Calculated properties

| compound | symmetry | case | theory | remark | surface energy [J/m2] |
|---|---|---|---|---|---|
| (10-1) monoclinic Na2SnSe2S surface | C2/m | - | r2SCAN meta-GGA | - | 0.3 |
| (111) cubic MgRh2Ga surface | Fm-3m | - | r2SCAN meta-GGA | - | 2.2 |
| (10-11) γ2-Mn5Al8 surface | - | - | r2SCAN meta-GGA | - | 1.4 |
| (010) monoclinic Li4MgGa2SnO8 surface | C2/m | - | r2SCAN meta-GGA | - | 1.7 |
| CaAl2SiO6 | C2 | (110) surface | r2SCAN meta-GGA | - | 1.1 |
| (11-21) trigonal B2AsP surface | P3m1 | - | r2SCAN+rVV10 | - | 2.0 |
| (011) orthorhombic Cs6Cu3FeTa2Se4S8 surface | Fddd | - | r2SCAN meta-GGA | - | 0.2 |
| (112) monoclinic CaAc2ZrTe6 surface | P21/c | - | r2SCAN+rVV10 | - | 0.6 |
| Hf3N4 | C2/m | (31-1) surface | r2SCAN meta-GGA | - | 1.4 |
| (01-11) trigonal Na3LaAs2 surface | P-3m1 | - | r2SCAN meta-GGA | perhaps lowered by a distortion | 0.5 |
| La2MnO4 | I4/mmm | (101) surface | r2SCAN meta-GGA | - | 0.6 |
| (0001) trigonal phosphorus pentoxide surface | P321 | terminated at a different atomic plane | r2SCAN meta-GGA | may be polar | 2.5 |
| (01-15) rhombohedral BaSrSb2O6 surface | R3 | - | r2SCAN meta-GGA | - | 0.4 |
| (210) rock-salt chromium nitride surface | - | - | r2SCAN+rVV10 | - | 2.8 |
| (102) tetragonal Ga2SiTe surface | I-42d | - | r2SCAN+rVV10 | - | 0.8 |
| (100) tetragonal TiV4MnRu2 surface | P4/mmm | - | r2SCAN meta-GGA | - | 2.9 |
| (101) tetragonal V3WRe5Al surface | I4/mmm | - | r2SCAN meta-GGA | - | 3.5 |
| LaPaTi2N4 | Pmmn | (001) surface | r2SCAN meta-GGA | - | 1.0 |
| (10-11) hexagonal Sc2CS surface | P63/mmc | - | r2SCAN meta-GGA | - | 1.6 |
| (0001) rhombohedral AgCr2Se4 surface | R-3m | - | r2SCAN meta-GGA | - | 0.3 |
| CaY4GaS4 | I4/m | (310) surface | r2SCAN meta-GGA | - | 0.7 |
| (110) tetragonal MgScInS4 surface | P4122 | - | r2SCAN+rVV10 | - | 0.7 |
| (10-10) hexagonal ScWCN surface | P63mc | - | r2SCAN meta-GGA | - | 2.8 |
| (10-11) rhombohedral K7NaSn8O12 surface | R3 | - | r2SCAN meta-GGA | - | 0.5 |